Calculated properties

formula & space group & method & formation energy [eV per atom] \\
\hline
ordered Sn0.5Ge0.4Si0.1 & Imm2 & PET-MAD-S 1.6 (machine-learned potential) & 0.1 \\
InGaSb2Se2Te4 & Pm & r2SCAN+D3(BJ) & -0.3 \\